Simulation summary

Formula, Symmetry, experiment, Theory, Enthalpy of formation [eV per atom]
Sc-Pd-In compound Sc2Pd9In, #123, -, r²SCAN, -0.74
Cr-Al compound Cr3Al, #223, -, r²SCAN, 0.01
AsBr6CsSn, #149, -, r²SCAN+rVV10, -0.89
RbCe(SO4)2·H2O, #14, -, r²SCAN+U, -2.12
C14H18O12S2Zn, P-1, -, r²SCAN+rVV10, -0.62
NaLiGeF6, P312, -, r²SCAN, -2.95
zinc niobium sulfide (ZnNb6S8), #147, -, r²SCAN, -1.15
strontium cobalt germanide (Sr3Co4Ge4), #217, -, r²SCAN, -0.34
BaCoO8P2, #148, -, r²SCAN+U, -2.33
PtCu2Al6, Immm, -, r²SCAN, -0.47
Co-Pd compound Co2Pd, #227, -, r²SCAN, 0.02
K3NaHf2O6, C2/m, -, r²SCAN, -2.78
MgCO3 (magnesium carbonate), #150, "MgCO3 (magnesite, R-3c): formation enthalpy = -1095.8 kJ/mol (298.15 K)", r²SCAN, -2.18
CCl2F2 (CFC-12), #43, -, r²SCAN+rVV10, -1.15
V-Fe-Pt compound VFePt14, #123, -, r²SCAN, -0.23
SrPt3Ga2, P6/mmm, -, r²SCAN, -0.95
Na-Gd-Hg-Pb compound NaGdHgPb, #216, -, r²SCAN, -0.46
barium strontium bromide (BaSrBr4), #166, -, r²SCAN+rVV10, -2.46
cobalt titanium sulfide (CoTi3S6), #182, -, r²SCAN, -1.32
Mg-Ag-Zn-Al compound MgAg3ZnAl, #63, -, r²SCAN, -0.09
SrNi3, Pmmn, -, r²SCAN, 0.00
AsLiMnO5, #2, -, r²SCAN+U, -1.79
Mg-Pd-Cu compound Mg4Pd5Cu, #123, -, r²SCAN, -0.61
lithium scandium neptunium selenide (Li2ScNpSe4), #10, -, r²SCAN, -1.77
Zr3RuN, Cmcm, -, r²SCAN, -1.06
BaZnMnSe3, Cmcm, -, r²SCAN+rVV10, -1.35
zirconium ruthenium chloride (Zr6RuCl15), #229, -, r²SCAN+rVV10, -2.00
NiO12P3V2, #2, -, r²SCAN+U, -2.38
O12P2SeZr2, #9, -, r²SCAN, -2.50
lead neptunium fluoride (PbNpF6), #225, -, r²SCAN+U, -3.38
K3Co2Cl2F5, Imm2, -, r²SCAN+U, -2.45
LaGa4Am3O12, Pm, -, r²SCAN, -2.73